We ran an optimally tuned hybrid (PBE-based, with a spin-orbit correction) on Li2LuSbS4 (space group C2) and found that its calculated excess of the least direct gap over the band gap, by the optimally tuned hybrid is 0.01 eV.
We ran an optimally tuned hybrid (PBE-based, with a spin-orbit correction) on Mg3Zn2O5 (space group I4/mmm) and found that its calculated excess of the least direct gap over the band gap, by the optimally tuned hybrid is 0.90 eV.
When O₃SrTe (space group P1) is calculated with an optimally tuned hybrid (PBE-based, with a spin-orbit correction), the calculated excess of the least direct gap over the band gap, by the optimally tuned hybrid is 0.08 eV.
When FHfN (space group P2₁/c) is calculated with an optimally tuned hybrid (PBE-based, with a spin-orbit correction), the calculated excess of the least direct gap over the band gap, by the optimally tuned hybrid is 0.43 eV.
When ScTeI (space group Pmmn) is calculated with an optimally tuned hybrid (PBE-based, with a spin-orbit correction), the calculated excess of the least direct gap over the band gap, by the optimally tuned hybrid is 0.03 eV.
We ran an optimally tuned hybrid (PBE-based, with a spin-orbit correction) on Cd₂O₇Rb₂Si₂ (space group P3̄1m) and found that its calculated excess of the least direct gap over the band gap, by the optimally tuned hybrid is 0.46 eV.
We ran an optimally tuned hybrid (PBE-based, with a spin-orbit correction) on Cu₃Na₃P₂ (space group P3̄m1) and found that its calculated excess of the least direct gap over the band gap, by the optimally tuned hybrid is 0.11 eV.
When AlBaBeI₇ (space group P1) is calculated with an optimally tuned hybrid (PBE-based, with a spin-orbit correction), the calculated excess of the least direct gap over the band gap, by the optimally tuned hybrid is 0.15 eV.
We ran an optimally tuned hybrid (PBE-based, with a spin-orbit correction) on H₄InLi (space group I4₁/a) and found that its calculated excess of the least direct gap over the band gap, by the optimally tuned hybrid is 0.04 eV.
When As₂BeK₂Zn (space group Pmmn) is calculated with an optimally tuned hybrid (PBE-based, with a spin-orbit correction), the calculated excess of the least direct gap over the band gap, by the optimally tuned hybrid is 0.00 eV.
When Cl₂K₄S₃ (space group Cmc2₁) is calculated with an optimally tuned hybrid (PBE-based), the calculated excess of the least direct gap over the band gap, by the optimally tuned hybrid is 0.05 eV, the tuned share of exact exchange at short range is 44.4 % and the spread of the Wannier function that it's tuned on is 4.89 Å².
We ran an optimally tuned hybrid (PBE-based, with a spin-orbit correction) on CdO₄Rh₂ (space group Fd3̄m) and found that its calculated excess of the least direct gap over the band gap, by the optimally tuned hybrid is 0.00 eV.
When Ge₃NaP₃ (space group Pmc2₁) is calculated with an optimally tuned hybrid (PBE-based, with a spin-orbit correction), the calculated excess of the least direct gap over the band gap, by the optimally tuned hybrid is 0.29 eV.
When Hg₂NaO₄Sc (space group C2/m) is calculated with an optimally tuned hybrid (PBE-based, with a spin-orbit correction), the calculated excess of the least direct gap over the band gap, by the optimally tuned hybrid is 0.31 eV.
We ran an optimally tuned hybrid (PBE-based, with a spin-orbit correction) on Cl₆GaIn₂Sc (space group Fm3̄m) and found that its calculated excess of the least direct gap over the band gap, by the optimally tuned hybrid is 0.20 eV.
We ran an optimally tuned hybrid (PBE-based, with a spin-orbit correction) on Al₂Ga₄O₉ (space group C2/m) and found that its calculated excess of the least direct gap over the band gap, by the optimally tuned hybrid is 0.06 eV.
When AlGeSe (space group R3̄m) is calculated with an optimally tuned hybrid (PBE-based, with a spin-orbit correction), the calculated excess of the least direct gap over the band gap, by the optimally tuned hybrid is 0.34 eV.
We ran an optimally tuned hybrid (PBE-based, with a spin-orbit correction) on fergusonite LaNbO4 (space group C2/c) and found that its calculated excess of the least direct gap over the band gap, by the optimally tuned hybrid is 0.06 eV.
We ran an optimally tuned hybrid (PBE-based, with a spin-orbit correction) on BaI2 (space group R3m) and found that its calculated excess of the least direct gap over the band gap, by the optimally tuned hybrid is 0.33 eV.
We ran an optimally tuned hybrid (PBE-based, with a spin-orbit correction) on CdO₃Te (space group Pnma) and found that its calculated excess of the least direct gap over the band gap, by the optimally tuned hybrid is 0.20 eV.
When Rb4BaAs2Se (space group I4/mcm) is calculated with an optimally tuned hybrid (PBE-based, with a spin-orbit correction), the calculated excess of the least direct gap over the band gap, by the optimally tuned hybrid is 0.46 eV.
We ran an optimally tuned hybrid (PBE-based, with a spin-orbit correction) on K2PdP2 (space group Cmcm) and found that its calculated excess of the least direct gap over the band gap, by the optimally tuned hybrid is 0.06 eV.
We ran an optimally tuned hybrid (PBE-based, with a spin-orbit correction) on ilmenite-type LiNbO3 (space group R-3) and found that its calculated excess of the least direct gap over the band gap, by the optimally tuned hybrid is 0.00 eV.
When α-GaLiO₂ is calculated with an optimally tuned hybrid (PBE-based, with a spin-orbit correction), the calculated excess of the least direct gap over the band gap, by the optimally tuned hybrid is 0.19 eV.
When (C₄H₅O₂N₃)(NH₃) (space group P1) is calculated with an optimally tuned hybrid (PBE-based), the calculated excess of the least direct gap over the band gap, by the optimally tuned hybrid is 0.06 eV, the tuned share of exact exchange at short range is 40.8 % and the spread of the Wannier function that it's tuned on is 5.18 Å².
We ran an optimally tuned hybrid (PBE-based, with a spin-orbit correction) on Rb2ZrS3 (space group Cmcm) and found that its calculated excess of the least direct gap over the band gap, by the optimally tuned hybrid is 0.00 eV.
We ran an optimally tuned hybrid (PBE-based) on AlLiS₂ (space group I4̄2d) and found that its calculated excess of the least direct gap over the band gap, by the optimally tuned hybrid is 0.00 eV, its tuned share of exact exchange at short range is 38.1 % and its spread of the Wannier function that it's tuned on is 1.86 Å².
When HgZnGeS4 (space group I-4) is calculated with an optimally tuned hybrid (PBE-based, with a spin-orbit correction), the calculated excess of the least direct gap over the band gap, by the optimally tuned hybrid is 0.02 eV.
When HMoO₆V (space group P1) is calculated with an optimally tuned hybrid (PBE-based, with a spin-orbit correction), the calculated excess of the least direct gap over the band gap, by the optimally tuned hybrid is 0.06 eV.
We ran an optimally tuned hybrid (PBE-based, with a spin-orbit correction) on ordered Mg₂.₅Cd₀.₅TeO₆ (space group P1) and found that its calculated excess of the least direct gap over the band gap, by the optimally tuned hybrid is 0.07 eV.
When wurtzite BeS (space group P63mc) is calculated with an optimally tuned hybrid (PBE-based), the calculated excess of the least direct gap over the band gap, by the optimally tuned hybrid is 1.67 eV, the tuned share of exact exchange at short range is 35.1 % and the spread of the Wannier function that it's tuned on is 1.89 Å².
We ran an optimally tuned hybrid (PBE-based, with a spin-orbit correction) on PbBi12O20 (space group I23) and found that its calculated excess of the least direct gap over the band gap, by the optimally tuned hybrid is 0.00 eV.